Computed values

| Compound | System | Functional | Remark | Result |
|---|---|---|---|---|
| bare (111)-oriented copper surface | ordered monolayer of the phosphonic acid C11H26NO3P (R-PO(OH)2 → RPO3H* + ½ H2, R = 11-aminoundecyl), molecular coverage 5.21 nm⁻², 2 per periodic cell | rev-vdW-DF2 | - | gauche defect count of the molecular tails 0 per cell; average number of bonds formed with the substrate 2.5 per molecule; mean bond length between adsorbate O and surface Cu 2.08 Å |
| Al2O3(0001) (α phase, clean surface) | ordered monolayer of the amine C4H11N (R-NH2 → RNH2*, R = butyl), molecular coverage 2.56 nm⁻², 1 per periodic cell | rev-vdW-DF2 | - | gauche defect count of the molecular tails 0 per cell; average number of bonds formed with the substrate 1 per molecule; bond length between the molecule's anchoring N atom and the substrate Al 1.98 Å |
| bare monoclinic HfO2(-111) | ordered monolayer of the phosphonic acid C6H6F9O3P (R-PO(OH)2 → RPO3H* + H*, R = 1H,1H,2H,2H-perfluorohexyl, H* on a surface anion), 3.44 molecules per nm², 3 per cell | rev-vdW-DF2 | - | gauche defect count of the molecular tails 0 per cell; average number of bonds formed with the substrate 2 per molecule; mean bond length between adsorbate O and surface Hf 2.20 Å |
| bare monoclinic WO3(001) | ordered monolayer of the alcohol C4H10O (R-OH → RO* + H*, R = butyl, H* on a surface anion), 3.69 molecules per nm², 2 per cell | rev-vdW-DF2 | protons moved, so the layer isn't quite the equation's product | gauche defect count of the molecular tails 0 per cell; average number of bonds formed with the substrate 1 per molecule; mean bond length between adsorbate O and surface W 2.26 Å |
| clean TiN(100) surface | ordered monolayer of the thiol C11H24OS (R-SH → RS* + ½ H2, R = 11-hydroxyundecyl), molecular coverage 4.48 nm⁻², 2 per periodic cell | rev-vdW-DF2 | - | gauche defect count of the molecular tails 0 per cell; average number of bonds formed with the substrate 2 per molecule; mean bond length between adsorbate S and surface Ti 2.62 Å |
| bare (110)-oriented tungsten surface | ordered monolayer of the amine C4H11N (R-NH2 → RNH2*, R = butyl), molecular coverage 3.54 nm⁻², 1 per periodic cell | rev-vdW-DF2 | - | gauche defect count of the molecular tails 0 per cell; average number of bonds formed with the substrate 1 per molecule; bond length between the molecule's anchoring N atom and the substrate W 2.30 Å |
| bare anatase TiO2(101) slab | ordered monolayer of the amine C18H39N (R-NH2 → RNH2*, R = octadecyl), molecular coverage 5.17 nm⁻², 2 per periodic cell | rev-vdW-DF2 | - | gauche defect count of the molecular tails 0 per cell; average number of bonds formed with the substrate 1 per molecule; mean bond length between adsorbate N and surface Ti 2.33 Å |
| bare (110)-oriented molybdenum surface | ordered monolayer of the alkyne C12H5F17 (R-C≡CH → RCC* + ½ H2, R = 1H,1H,2H,2H-perfluorodecyl), molecular coverage 2.38 nm⁻², 1 per periodic cell | rev-vdW-DF2 | - | gauche defect count of the molecular tails 0 per cell; average number of bonds formed with the substrate 6 per molecule; mean bond length between adsorbate C and surface Mo 2.21 Å |
| bare Cu2O(111) | ordered monolayer of the thiol C11H25NS (R-SH → RS* + H*, R = 11-aminoundecyl, H* on a surface anion), 3.23 molecules per nm², 1 per cell | rev-vdW-DF2 | a non-stoichiometric surface may be more stable; includes a rearrangement of the surface | gauche defect count of the molecular tails 0 per cell; average number of bonds formed with the substrate 2 per molecule; mean bond length between adsorbate S and surface Cu 2.18 Å |
| bare (0001)-oriented ruthenium surface | ordered monolayer of the sulfonic acid C4H10O3S (R-SO3H → RSO3* + ½ H2, R = butyl), molecular coverage 4.54 nm⁻², 2 per periodic cell | rev-vdW-DF2 | - | gauche defect count of the molecular tails 0 per cell; average number of bonds formed with the substrate 3 per molecule; mean bond length between adsorbate O and surface Ru 2.21 Å |
| bare (111)-oriented gold surface | ordered monolayer of the phosphonic acid C12H27O3P (R-PO(OH)2 → RPO3H* + ½ H2, R = dodecyl), molecular coverage 4.58 nm⁻², 1 per periodic cell | rev-vdW-DF2 | without the herringbone reconstruction | gauche defect count of the molecular tails 0 per cell; average number of bonds formed with the substrate 2 per molecule; mean bond length between adsorbate O and surface Au 2.27 Å |
| bare (0001)-oriented cobalt surface | ordered monolayer of the alcohol C8H18O (R-OH → RO* + ½ H2, R = octyl), molecular coverage 5.44 nm⁻², 2 per periodic cell | rev-vdW-DF2 | - | gauche defect count of the molecular tails 0 per cell; average number of bonds formed with the substrate 3 per molecule; mean bond length between adsorbate O and surface Co 2.01 Å |